CoSbSe(100) surface [P213] by DFT-r2SCAN (remark: on (100), next to Co) → energy of dissociatively adsorbed H2 with adjacent fragments, using the r²SCAN functional 0.11 eV
NiCu10ZnGe4 [P21/m], (001) surface by DFT-r2SCAN (remark: on (001), next to Cu, Ni and Zn) → energy of dissociatively adsorbed H2 with adjacent fragments, using the r²SCAN functional -0.15 eV
Ba3Fe3N5 [P-1], (100) surface by DFT-r2SCAN (remark: on (100), next to Ba, Fe and N) → energy of dissociatively adsorbed H2 with adjacent fragments, using the r²SCAN functional -0.80 eV
GaInPdYb(001) surface [Pnma] by DFT-r2SCAN (remark: on (001), next to Ga, In and Yb) → energy of dissociatively adsorbed H2 with adjacent fragments, using the r²SCAN functional -0.34 eV
CdLiRhSn(10-10) surface [P63mc] by DFT-r2SCAN (remark: on (10−10), next to Rh) → energy of dissociatively adsorbed H2 with adjacent fragments, using the r²SCAN functional -1.01 eV
ScRh2Si2 [I4/mmm], (001) surface by DFT-r2SCAN (remark: on the Sc side of (001), next to Sc) → energy of dissociatively adsorbed H2 with adjacent fragments, using the r²SCAN functional -0.55 eV
As7Re3(211) surface [Im-3m] by DFT-r2SCAN (remark: on (211), next to Re) → energy of dissociatively adsorbed H2 with adjacent fragments, using the r²SCAN functional -0.90 eV
vanadium monosulfide (VS) [P63/mmc], (010) surface by DFT-r2SCAN (remark: on (010), next to V) → energy of dissociatively adsorbed H2 with adjacent fragments, using the r²SCAN functional -0.59 eV